We ran LAK ΔSCF on r2SCAN geometries on the O atom (of those within 4 Å) whose 1s level changes most at an O vacancy (charge +2) in amorphous indium zinc oxide with an atomic In:Zn ratio of 2:1 (remark: not checked against measurements; a learned potential made the glass; some sites aren't minima in HSE06; some sites include a lasting rearrangement of the glass) and found that its scatter (1σ) of the core-level O 1s binding-energy shift (over 35 sites) is 0.39 eV. We ran LAK ΔSCF on r2SCAN geometries on a hydroxyl's O at an O vacancy holding two H (charge +2) in amorphous mixed oxide of indium, gallium and zinc in the atomic proportions 1:4:1 (remark: a learned potential made the glass; some sites aren't minima in HSE06; some sites include a lasting rearrangement of the glass) and found that its scatter (1σ) of the core-level O 1s binding-energy shift (over 9 sites) is 0.36 eV.